First-principles data

gas-phase reaction SiFI3 → SiFI + I2
functional: rev-vdW-DF2//PBE0-D3(BJ)
remark: the same calculation in ωB97M-V missed its lab check on main-group barriers
enthalpy of activation at 298 K for a single step: 266.6 kJ mol⁻¹

an O vacancy in amorphous Ga-Zn oxide (Ga:Zn = 1:2), 156-atom sample no. 3, Fermi level at the conduction band minimum, against ½O2
functional: DD-PBE0
remark: a learned potential made the glass; not checked against measurements
formation energy at the most stable site in charge state +2: 4.51 eV
formation energy at the most stable site in charge state 0: 2.81 eV

β-Si3N4, B_Si-Si_N associate, ground-state structure at each charge state q
functional: DD-r²SCAN
remark: not checked against measurements
algebraically smallest eigenvalue of P_ij, the elastic dipole tensor, in the +2 charge state with E_F at the valence-band edge (positive if the crystal expands): -11.1 eV
intermediate principal component of the defect elastic dipole in charge state +2, Fermi energy at the valence-band maximum, positive for a defect that expands the host: 7.3 eV
elastic dipole tensor, max. principal value (q = +2, E_F at VBM, > 0 for expansion): 25.6 eV

Kr–Cd pair (neutral atoms, isolated), collision treated classically, repulsive wall only, lowest state found, as a function of relative translational energy
functional: scalar-relativistic CCSD(T)
remark: not checked against measurements
momentum-transfer cross section at 100 eV: 4.94 Å²
momentum-transfer cross section at 300 eV: 3.10 Å²
momentum-transfer cross section at 1000 eV: 1.75 Å²
momentum-transfer cross section at 3000 eV: 0.908 Å²

an isolated pair of neutral Ti and Xe atoms, lowest electronic state found, classical scattering by the repulsive part of the potential, by centre-of-mass energy
functional: scalar-relativistic PBE0
remark: not checked against measurements
momentum-transfer cross section at 100 eV: 4.97 Å²
momentum-transfer cross section at 300 eV: 2.97 Å²
momentum-transfer cross section at 1000 eV: 1.49 Å²
momentum-transfer cross section at 3000 eV: 0.762 Å²

β-Ga2O3, F_O-V_Ga associate, charge +1, spin 3/2, on the Ga site with 4 O at a mean 1.84 Å and the O site with 3 Ga at a mean 1.91 Å, about Cs symmetry, nucleus: O with 3 Ga at 1.85 to 1.96 Å, 2.53 Å from the atom with the most spin, mean of 2 alike
functional: HSE06
remark: the ground state is unsure
p-projected spin magnetization within the atom's PAW sphere: 0.076 electrons

AlAs (F-43m), in tension along [110], other stresses relaxed
functional: RPBE
remark: not checked against measurements
ε_eng at peak tensile stress: 25 %

Nb(110) with 0.8 F per nm² on its terrace, etch step *NbOF + *F → NbOF2(g) (the Nb is an adatom, and takes F from the terrace), 1.23 nm² cell
functional: transition-state theory on rev-vdW-DF2//r²SCAN+rVV10
remark: not checked against measurements; a higher saddle may lie on the way; the products lie above the transition state
base-10 logarithm of the rate constant over the barrier, in s⁻¹, at 25 °C: 2.7
base-10 logarithm of the rate constant over the barrier, in s⁻¹, at 250 °C: 7.1
base-10 logarithm of the rate constant over the barrier, in s⁻¹, at 600 °C: 9.4

H-passivated Si(100)-2×1 surface made up of H–Si–Si–H dimers, band of the bend of CH bonded to two C and Ru (the 2nd highest in wavenumber of 6 such; one mode per cell) at the reacting site after the step Si-H* + RuCp2 → Si-Ru(C5H5)* + CpH, simulation cell of 1.2 nm²
functional: r²SCAN+rVV10
remark: not checked against measurements; this method's intensities are noisy on Si and Ge, and weak ones by twofold or more; the product may have lower forms
IR intensity per cell with the field normal to the surface: 0.1 km/mol

gas-phase reaction CH3C(O)NCH2 → CH2NCO + CH3
functional: r²SCAN+rVV10//PBE0-D3(BJ)
ΔH_r(T = 298 K): 245.4 kJ mol⁻¹

clean TiN(100) vs. amorphous Si3N4 (4.3 NH2/nm², 4.3 NH/nm²), initial uptake of bis(ethylcyclopentadienyl)ruthenium after the inhibitor 1,3-dimethylimidazol-2-ylidene (100 Pa; a layer with a one-molecule gap in each cell wherever it stays), precursor pressure of 10 Pa
functional: transition-state theory on rev-vdW-DF2//r²SCAN+rVV10 (no better than guessing on published processes)
remark: this method missed its lab check on sticking probabilities; first steps on ideal surfaces, not a film's selectivity; one patch of a glass that a learned potential made; the limits are for a further step that takes 1 s or no time; the slab has a lower form; this approach missed its lab check on selectivity; uptake on Si3N4 is rough; uptake on TiN(100) is rough
lower limit of lg(r_TiN(100)/r_Si3N4) at 150 °C: 14.8
upper limit of the base-10 logarithm of the uptake rate on TiN(100) relative to Si3N4 at 150 °C: 18.7

amorphous SiO2 bearing 4.1 OH groups per square nanometer, surface Si atom (bonded to 3 O, and to C of the adsorbate; 1.2 Å below the adsorbate-free surface's top heavy atom) beside reacted C2H2 (inserted into a surface Si-O bond), adsorption density 0.69 nm⁻²
functional: HSE06 ΔSCF on r²SCAN+rVV10 geometries
remark: its lab check passed, but had no case like this; one small patch, and a learned potential made the glass; the surface is metastable, as it has a lower form; other products may be lower
binding energy E_b of the silicon 2p3/2 level with respect to the vacuum level of the surface without adsorbates (calibrated to one measured line): 108.38 eV
Si 2p3/2 core-level shift with respect to the substrate line: -0.53 eV

an adlayer of SiH3 on Ru/Si-terminated CsCl-type RuSi(110), 0.97 nm² cell
functional: rev-vdW-DF2
remark: not checked against measurements; the surface itself rearranges
average formation energy per adsorbate at a coverage of 7.2 nm⁻², relative to gas-phase SiH4 and H2: -0.81 eV
average formation energy per adsorbate at a coverage of 8.2 nm⁻², relative to gas-phase SiH4 and H2: -0.51 eV

freestanding HfO2 membrane with (011) faces and 8 cation layers, derived from the polar oIII polymorph (Pca2_1), polar c axis, +3% in-plane biaxial strain, unpassivated, face labels refer to the polarization before relaxation
functional: HSE06 on r²SCAN+rVV10 geometries
remark: not checked against measurements; the film left that phase as it relaxed, and what it became depends on the search
(E_slab − N·E_bulk)/(2A), with E_bulk at the same strain as the slab: 1.323 J m-2
relative energy (unstrained monoclinic P21/c bulk taken as zero): 539.3 meV per cation
E_vac(P+ face) − E_vac(P− face): 0.00 eV

electron-impact dissociative attachment of POCl3 gas forming POCl2 and Cl⁻
functional: ωB97M-V//ωB97X-D3(BJ)
remark: not checked against measurements
thermodynamic threshold (T = 0 K): 0.12 eV

SeF2 + F channel of gas-phase SeF3 dissociation
functional: ωB97M-V//ωB97X-D3(BJ)
remark: not checked against measurements
bond dissociation energy at 0 K: 2.66 eV

formation of the Ga(NCO)⁻ product ion from gas-phase Ga(NCO)2⁻ by NCO loss
functional: ωB97M-V//ωB97X-D3(BJ)
remark: not checked against measurements
ΔE of dissociation at 0 K: 4.89 eV

gaseous Ti(MeCp)F3⁺, doublet, cation of: trifluoro(methylcyclopentadienyl)titanium
functional: ωB97X-D3(BJ)
smallest F-Ti-MeCp angle: 108 degrees
largest F-Ti-MeCp angle: 113 degrees

one Ag atom on substrate-free monolayer 1H-MoS2 with an isolated O_S point defect in the top S sublayer, adsorbed from below
functional: r²SCAN+rVV10
atoms-in-molecules (AIM) charge on Ag: 0.29 e
Hirshfeld atomic spin moment, Ag: 0.42 μB
total spin moment of the cell: 1 μB
distance of closest approach between Ag and S atoms: 2.69 Å

non-crystalline In–Ga–Zn oxide with [In]:[Ga]:[Zn] = 2:1:1, O atom (bonded to 3 In at 2.08 to 2.25 Å), non-defective cell, melt-quench realization 6
functional: r²SCAN with semicore states
remark: such values missed their lab check; a learned potential made the glass
NQCC C_Q for ¹⁷O: 3.59 MHz

O vacancy capturing one H in amorphous Ga-Zn-O (Ga:Zn = 1:5), site-averaged, E_F at the CBM, relative to ½O2 and ½H2
functional: DD-PBE0
remark: a learned potential made the glass; not checked against measurements; some of its traps are shallow in r2SCAN, and may ionise in a larger cell
E_f (q = -1): 3.95 eV

PtSi(201) (Pnma), outer planes as cut: Si/Pt/Pt/Si at depths of 0.0/0.1/1.1/1.2 Å, axes: 5.7 × 3.6 × 6.0 Å
functional: optB88-vdW//rev-vdW-DF2
remark: not checked against measurements
surface energy per unit area: 1.51 J m-2

unimolecular decomposition PH2Cl⁻ → Cl + PH2⁻ in vacuum
functional: ωB97M-V//ωB97X-D3(BJ)
remark: not checked against measurements
ΔE of dissociation at 0 K: 2.77 eV

amorphous InGaZnO4 (cooled at 270 K/ps), O atom (of a hydroxyl; neighbours Ga at 1.87 Å (which has 4 O), Zn at 2.09 Å (5 O), Ga at 2.29 Å (5 O); H at 0.980 Å; 0.98 Å from the defect) at interstitial H (charge -1; as a hydroxyl; nearest metals Ga at 2.3 Å, Ga at 2.3 Å, Zn at 2.4 Å, Zn at 2.5 Å and In at 3.2 Å)
functional: r2SCAN
remark: such values missed their lab check; a learned potential made the glass; metals trap two of the electrons, and in HSE06 such forms are almost never as stable as charge +1; includes a lasting rearrangement of the glass
NQCC C_Q for ¹⁷O: -4.73 MHz
EFG asymmetry parameter η: 0.79

gas-phase reaction W(OMe)6 + H2O → W(OH)(OMe)5 + MeOH
functional: ωB97M(2)//PBE0-D3(BJ)
remark: not checked against measurements
298 K reaction enthalpy: 18.5 kJ mol⁻¹

SiBr3Cl* dissociation into SiBr3* and Cl* on the Si-terminated C49-TiSi2(021) surface (a < c < b)
functional: harmonic transition-state theory on r²SCAN+rVV10//rev-vdW-DF2
remark: the same calculation in rev-vdW-DF2 missed its lab check on barriers
log10(k_f/s⁻¹) at 200 °C: 5.3
log10(k_f/s⁻¹) at 300 °C: 6.5
log10(k_f/s⁻¹) at 400 °C: 7.5
log10 of the reverse rate constant in s⁻¹ at 300 °C, per site at unit coverages: -5.4
log10 of the reactive uptake coefficient per gas-surface collision at T = 300 °C: -7.0

a-Al2O3/a-SiO2 interface with a nearby oxygen vacancy, in a-Al2O3 1.2 Å from interface 2, at a site bound to 2 Al, Fermi energy at the a-Al2O3 valence-band edge, against the isolated O2 molecule
functional: HISS
remark: one site in one model; includes a wider rearrangement of the stack; not converged with the cell's size; a lower structure may be missing; not checked against measurements
E_f (q = +2): -0.69 eV

HfZrO4 (Pc), F_O-H_i associate, ordered phase of the alloy, minimum-energy defect configuration at each q
functional: r2SCAN
remark: not checked against measurements
trap level E_t − E_v (0/−2): 4.26 eV
linear pressure coefficient of ε(0/-2) − E_VBM: 14 meV/GPa
∂(E_CBM − ε(0/-2))/∂P: -1 meV/GPa

a Si dangling bond (backed by three O) near the interface of nitrided SiO2 on Si(001), 5.8 Å into the amorphous SiO2 from interface 1, total charge 0, reaction: Si• + H2 → Si-H + H
functional: RPBE + transition-state theory with a kT/h prefactor
remark: one path at one site in one model; the same calculation in HSE06 missed its lab check
log10 of the forward rate constant (s⁻¹) from the ZPE-corrected barrier at 125 °C: 9.6
log10 of the forward rate constant (s⁻¹) from the ZPE-corrected barrier at 400 °C: 11.2

Ru(0001)-(1×1)-H with H in all fcc hollows, reacted Ta(NMe2)5 (turned into C10H31N5Ta (with H from the slab, with no bond to the surface)), adsorption density 0.99 nm⁻²
functional: r²SCAN on r²SCAN+rVV10 geometries
remark: other products may be lower
work function after adsorption: 2.06 eV

Ti–O bond-breaking reaction of Ti(OH)3-OTi(OH)3 (TiO2 cluster model) in water with NH2OH as the O-nucleophile, 1 M etchant, +3 explicit H2O, direct reaction, no adduct formed
functional: ωB97M-V/C-PCM//B3LYP-D4
remark: this method missed its lab check; rough, as its top isn't a saddle; a lower path may exist; the metal has fewer neighbors than in many solids, so may react far more easily than its film; the metal may hold too few waters; ωB97M-V's barriers on metals are below measured ones; forms with a further bridge, which can be much lower, were left out
effective activation Gibbs energy at 25 °C (maximum rise above the lowest preceding minimum, reactants and off-path minima included): 48.0 kJ mol⁻¹
log₁₀(k_TST/s⁻¹) per bond (25 °C, [etchant] = 1 M): 4.4

eta2-CuAl (C2/m), averaged over orientations, single crystal with fully diffuse surfaces
functional: r²SCAN + a Boltzmann size-effect model
remark: not checked against measurements; its bulk resistivity comes from a calculation that missed its lab check
line resistivity at 295 K (5 nm CD, aspect ratio 1): 30.3 μΩ cm
line resistivity at 295 K (10 nm CD, aspect ratio 1): 17.6 μΩ cm
line resistivity at 295 K (20 nm CD, aspect ratio 1): 11.1 μΩ cm
line resistivity at 295 K (50 nm CD, aspect ratio 1): 7.21 μΩ cm